The (11-20) facet of NbW2AlN4 (P3m1) (d_slab = 4.5 Å) was studied in hybrid DFT (HSE06), where its calculated energy band gap equals 0.26 eV.
Within hybrid DFT (HSE06), a (100) film of K2CdSiTe4 (about 13 Å thick (on the ordered crystal's own axes)) is found to have a calculated energy band gap of 2.08 eV.